Task: estimate the r²SCAN ΔSCF on r²SCAN+rVV10 geometries result for a C atom (bonded to 3 H and Al) of intact adsorbed AlMeCl2 on clean Si(100)-p(2×2) surface with asymmetric dimers (coverage 0.85 × 10¹⁴ cm⁻²) (remark: its lab check passed, but had no case like this; at best metastable, as a reacted form is lower).
Answer: binding energy E_b of the carbon 1s level with respect to the vacuum level of the surface without adsorbates (calibrated to one measured line) 289.08 eV

Task: estimate the rev-vdW-DF2//r²SCAN+rVV10 result for the reaction MoO2Cl2 → MoO2Cl* + Cl* at a full inhibitor layer of trichloro(propyl)silane (bound by Si(nPr)Cl3 → SiC3H7* + 3 Cl*; 2.0 per nm²), less one molecule per cell, on clean Mo(110) surface (1.54 nm² of surface per supercell) (remark: not checked against measurements; an unconfirmed saddle; the inhibitors move aside, over an unknown barrier; the reference layer relaxed to a lower form).
Answer: transition-state energy relative to the separated reactants -3.62 eV and activation barrier from the adsorbed state 0.09 eV

Q: What does B2GP-PLYP-D3(BJ)//ωB97X-D3(BJ) give for the gas-phase dissociative electron attachment e⁻ + SnHMe3 → SnHMe2⁻ + CH3 (remark: not checked against measurements)?
A: The minimum energy thermochemically required for the reaction at 0 K is 1.31 eV.

Q: What does LAK + Landauer transport give for the Σ87 (11 -7 2)[11-2] symmetric tilt grain boundary in bcc W (remark: the same calculation in r2SCAN missed its lab check)?
A: The specific resistance is 1.46 fΩ m², the R̄ is 51.6 % and the Landauer G/A is 0.3524 ×10¹⁵ S/m².